Simulation summary

Compound	Space group	Method	E_form [eV per atom]
orthorhombic Ca2 O4 Pt1	Pbca	r²SCAN	-2.18
trigonal Ac1 Ba1 Br6 Cs1	P-31c	r2SCAN+rVV10	-2.26
orthorhombic Co1 O5 Pd1 Sr2	Cmc21	r2SCAN+U	-1.90
NaPa2WO8	Cmmm	r²SCAN	-3.07
tetragonal Au3 Ba2 In1 Sn4	P-4m2	r²SCAN	-0.61
trigonal Ac1 Fe1 O6 Pt1	P312	r2SCAN+U	-1.76
SrCuCrSe3	Cmcm	r²SCAN	-1.14
triclinic C17H12ClN3O5	P-1	r2SCAN+rVV10	-0.13
tetragonal Al1 Rh2 V1	I4/mmm	r²SCAN	-0.76
monoclinic Ce2 N6 Pm1 Sm3	C2/m	r²SCAN	-1.73
orthorhombic C6H3I3	P212121	r2SCAN+rVV10	0.18
AcCr4Se8	R-3m	r2SCAN+rVV10	-1.05
CuScSnTe3	C2/m	r2SCAN+rVV10	-0.61
C5H10F2N2	C2/c	r2SCAN+rVV10	-0.38
cubic Fe6 Sb1 Sc12	Im-3	r²SCAN	-0.11
monoclinic Ca1 Ge1 Rh1	P21/c	r²SCAN	-0.79